Computed values

| formula | space group | system | functional | calculated band gap [eV] |
|---|---|---|---|---|
| CsCNS(100) surface | Pnma | 8.2 Å thick | HSE06@PBE | 5.04 |
| sinoite (Si2N2O) | - | (010) facet, 11.1 Å thick | PBE0@PBE | 5.25 |
| L11 NiCu(10-10) surface | - | 5.7 Å thick | AM05 | 0.00 |
| InScO3 | R3c | - | HSE | 4.18 |